DFT results

Within HSE06+D3, YSeI [Pmmn] (-1% biaxial strain in the (001) plane) is found to have a theoretical E_gap of 3.10 eV.
Within HSE06, AgIn2PS2 [I-4m2] (using the AgIn2AsS2 cell parameters) is found to have a theoretical E_gap of 1.12 eV.
LiSeAsS [Pm] was studied in r²SCANh+SOC, where its theoretical E_gap equals 0.57 eV.
Within HSE06, Ti4GaC2P [P-6m2] is found to have a theoretical E_gap of 0.00 eV.
CdIn2SnAs4 [I-42m] was studied in HSE06, where its theoretical E_gap equals 0.32 eV.
AgZrZn2 [Amm2] (using the MgZrZn2 cell parameters) was studied in HSEsol, where its theoretical E_gap equals 0.00 eV.
Within optB88-vdW, HgMn3S2Te2 [R3m] (remark: not the ground state) is found to have a theoretical E_gap of 0.00 eV.
Within DD-RSH-CAM, CsSnTe2S [P1] is found to have a theoretical E_gap of 1.56 eV.
Within r²SCAN, double perovskite Sr2AlTaO6 [Fm-3m] (pressurized to 2 GPa) is found to have a theoretical E_gap of 4.13 eV.
V3Se2 [I4/mmm] (using the V3Te2 cell parameters) was studied in vdW-DF3-opt2, where its theoretical E_gap equals 0.00 eV.
Within HSE06, BiSbGeO5 [Cm] (uniaxial [001] strain of +1.6%) is found to have a theoretical E_gap of 3.46 eV.
Within HSE06, MgTiZnGa [Pmmm] is found to have a theoretical E_gap of 0.00 eV.
YZr4O9 [P1] (pressurized to 10 GPa) was studied in HSE06, where its theoretical E_gap equals 0.00 eV.
Within HSE06, Mo4GaGeC2 [P-6m2] is found to have a theoretical E_gap of 0.00 eV.
NaRbS [P4_2/mmc] was studied in GW (G0W0 from HSE06), where its theoretical E_gap equals 3.43 eV.
Within HSE06, Ni3InSn2 [P6/mmm] is found to have a theoretical E_gap of 0.00 eV.
Experiment gives TlInTe2 (I4/mcm) at ambient pressure a band gap of 0.86 eV (indirect). Within WC, tetragonal TlInTe2 (pressurized to 4.5 GPa) is found to have a theoretical E_gap of 0.00 eV.
ordered Rb0.5K0.5CuO [Amm2] was studied in HSE12s, where its theoretical E_gap equals 2.67 eV.
Ru2AlSn [P4/mmm] was studied in rMS-RPBEl, where its theoretical E_gap equals 0.00 eV.
Ba2CdGa2O6 [C2/m] was studied in HSE06, where its theoretical E_gap equals 3.26 eV.
Within HSE06, Ge2In2STe4 [P-3m1] (remark: doubtful) is found to have a theoretical E_gap of 0.36 eV.
Within DD-RSH-CAM, BeLiVO4 [I-4] (biaxial ε∥ = +1.5%, (100) plane) is found to have a theoretical E_gap of 7.49 eV.
ZrSn2Se6 [C2/m] was studied in r²SCAN+D3(BJ), where its theoretical E_gap equals 0.32 eV.
CaHOI [P63mc] (at 1.5 GPa) was studied in r²SCANh, where its theoretical E_gap equals 4.60 eV.
Sr4In6O12Te [I-43m] was studied in LAK, where its theoretical E_gap equals 1.50 eV.
Cu2GeS2Se [Imm2] was studied in r²SCAN+D3(BJ)-ATM, where its theoretical E_gap equals 0.00 eV.
Within optB88-vdW, ordered PbS0.25Se0.5Te0.25 [P2/m] (biaxial ε∥ = -0.8%, (001) plane) is found to have a theoretical E_gap of 0.34 eV.
Within HSE06, NaNO3 [R-3c] (using the AgNO3 cell parameters) is found to have a theoretical E_gap of 5.15 eV.
Within GGA-PBEsol, AuNiO2 [R-3m] is found to have a theoretical E_gap of 0.00 eV.
Within GGA-PBEsol, Sc3InN4 [Pm-3m] (at 1.5 GPa) is found to have a theoretical E_gap of 0.31 eV.
Within HSE06, CsICl2 [P6_3/mmc] (using the RbICl2 cell parameters) is found to have a theoretical E_gap of 3.55 eV.
NaKPdC2 [P3m1] was studied in r²SCAN, where its theoretical E_gap equals 1.30 eV.